We ran LDA on r2SCAN+rVV10 geometries on the short-circuited TiN(111)/wz-Al0.67Sc0.33N(0001)/TiN(111) heterostructure with each electrode terminated by its Ti plane (8 cation planes thick, ordered alloy with zigzag chains of the rarer cation, rock-salt TiN strained to fit the film, single domain, with Y in place of all the outermost cations at its top interface, at the bottom electrode) (remark: the same calculation in r2SCAN+rVV10 missed its lab check; the electrode is strained by up to 5.6%; an interface reacted; carriers spilled into the film in r2SCAN+rVV10, so barriers and fields reflect a pinned band edge, not the interface; includes any change in the interface's bonding) and found that its electron barrier with polarization pointing away from the electrode minus that with it pointing toward the electrode is -1.04 eV. When a shorted metal/Al0.67Sc0.33N/metal structure ((0001)-oriented wurtzite film, Ru(0001) electrodes) (8 cation planes thick, ordered alloy with zigzag chains of the rarer cation, hcp Ru strained to fit the film, abrupt single-domain model, with 1/3 N removed for each outermost cation at its top interface, at the top electrode) is calculated with r2SCAN+rVV10 (remark: this method missed its lab check; includes any change in the interface's bonding), the electron barrier with polarization pointing away from the electrode minus that with it pointing toward the electrode is 0.48 eV and the screening length λ_eff is 0.020 Å. We ran LDA on r2SCAN+rVV10 geometries on a shorted capacitor of wurtzite Zn0.67Mg0.33O (0001) between B-ended ZrB2(0001) electrodes (8 cation planes thick, ordered alloy with zigzag chains of the rarer cation, AlB2-type ZrB2 strained to fit the film, abrupt single-domain model) (remark: the same calculation in r2SCAN+rVV10 missed its lab check; carriers spilled into the film in r2SCAN+rVV10, so barriers and fields reflect a pinned band edge, not the interface; includes any change in the interface's bonding) and found that its electron barrier with polarization pointing away from the electrode minus that with it pointing toward the electrode is -1.92 eV. When a shorted capacitor of wurtzite AlN (0001) between Ti-ended TiN(111) electrodes (8 cation planes thick, rock-salt TiN strained to fit the film, abrupt single-domain model, with 1 N added for each outermost cation at its top interface, at the bottom electrode) is calculated with LDA on r2SCAN+rVV10 geometries (remark: the same calculation in r2SCAN+rVV10 missed its lab check; an electrode reconstructed; includes any change in the interface's bonding), the electron barrier with polarization pointing away from the electrode minus that with it pointing toward the electrode is -0.34 eV. We ran PBEsol on r2SCAN+rVV10 geometries on a short-circuited metal-insulator-metal stack (metal: Mo(110), insulator: wurtzite Al0.67Sc0.33N(0001)) (8 cation planes thick, ordered alloy with zigzag chains of the rarer cation, bcc Mo strained to fit the film, single domain, with Mg in place of all the outermost cations at its top interface, at the bottom electrode) (remark: the same calculation in r2SCAN+rVV10 missed its lab check; an interface reacted; includes any change in the interface's bonding) and found that its electron barrier with polarization pointing away from the electrode minus that with it pointing toward the electrode is -0.47 eV. When a (001)-oriented polar orthorhombic HfO2 film (space group Pca2_1) between two short-circuited CoAl(110) electrodes (8 cation planes thick, CsCl-type CoAl strained to fit the film, abrupt single-domain model, polarization counted from cubic fluorite) is calculated with PBEsol with a finer k-mesh on r2SCAN+rVV10 geometries (remark: the same calculation in r2SCAN+rVV10 missed its lab check; the electrode is strained by up to 7.3%; includes any change in the interface's bonding), the electron barrier with polarization pointing away from the electrode minus that with it pointing toward the electrode is -1.17 eV.